DFT results

reconstructed NH2- and NH-terminated amorphous Si3N4 surface with 0.9 HCl/nm² added, recoil ejection of Cl from the surface, 6.127 eV Cl recoil perpendicular to and away from the surface, site 0.42 Å below the outermost atom, 1 Cl–Si surface bond, cell area 1.16 nm², 0 K, one run
functional: r²SCAN molecular dynamics
remark: the fragment may still share charge with the slab where its flight was stopped; a learned potential made the glass
normal kinetic energy of the Cl atom at 10.3 fs: 5.07 eV
normal kinetic energy of the Cl atom at 19.3 fs: 3.98 eV
normal kinetic energy of the Cl atom at 31.3 fs: 2.97 eV
normal kinetic energy of the Cl atom at 44.8 fs: 2.26 eV
normal kinetic energy of the Cl atom at 59.8 fs: 1.86 eV